First-principles data

PET-OMat-S (machine-learned potential) predicts that WMoN2 (P-3m1) (+0.75% shear strain between [0001] and [1-100]) has an energy relative to the unstrained structure of 0.562 meV/atom and a stress in shear of 2.221 GPa.
GLLB-SC predicts that trigonal ordered Cd0.5Zn0.5S0.75Se0.25 (P3m1) has an electron effective mass of 0.16 m_e.
LAK predicts that monoclinic TiPt3Si4 (Pm) has a formation energy from the elements of -0.55 eV/atom.
DFT-r2SCAN predicts that hexagonal chromium antimonide (CrSb) (P6_3/mmc) (at 10 GPa) has a DOS near EF (about ±0.2 eV) of 0.428 states/eV per atom, a mean magnitude of the group velocity on the Fermi surface of 5.643 10⁵ m/s, a spin polarisation of the electronic states near the Fermi level of 29.59 % and a maximum spin magnetic moment on a single atom of 2.814 μB. Measurements on CrSb (P63/mmc) at ambient pressure find an ordered moment of 2.7 μB (for Cr, 298 K, neutron diffraction).
r2SCAN+rVV10 predicts that a sheet of HfSnSe2Te2 (remark: doubtful) has a vacuum work function of 5.64 eV.
rev-vdW-DF2 gives orthorhombic ordered Sn0.5Ge0.5Se (Pmc2_1) (on the lattice of SnGeS2) (remark: doubtful: the gap is so narrow that the bands may be inverted) an electron effective mass of 0.16 m_e.
DFT-PBEsol predicts that rhombohedral LiBiSn2O6 (R3) has a length of lattice vector a of 5.576 Å, a unit cell dimension c of 14.03 Å, a calculated density of 7.244 g/cm^3, a mean nearest-neighbour distance of 2.095 Å, a shortest O–X distance (X in the first shell) of 2.036 Å and a first-shell O bond distance (max.) of 2.383 Å.
DFT-PBEsol predicts that rhombohedral SnW3O8 (R-3) has a formation energy from the elements of -1.75 eV/atom.
DFT-PBEsol gives monoclinic Ga5AlAs6 (Cm) (+0.8% uniaxial strain along [001]) a first-shell As bond distance (max.) of 2.473 Å and a mean lateral strain ε_lat of -0.191 %.
DFT-PBEsol predicts that monoclinic ordered SnS1.25Se0.75 (Cm) (remark: doubtful) has a directional harmonic mean hole mass ⟨1/mh*⟩⁻¹ of 0.547 m_e.
DFT-PBEsol predicts that tetragonal La3Ta2N3O4 (I-4m2) has a DOS near EF (about ±0.4 eV) of 0.259 states/eV per atom.
DFT-PBE predicts that monoclinic Li2Pt7Pd7 (Cm) (+1.6% biaxial strain in the (010) plane) has a DOS near EF (about ±0.4 eV) of 1.107 states/eV per atom, an energy relative to the unstrained structure of 6.652 meV/atom and a mean in-plane normal stress in the tension-positive convention of 4.783 GPa.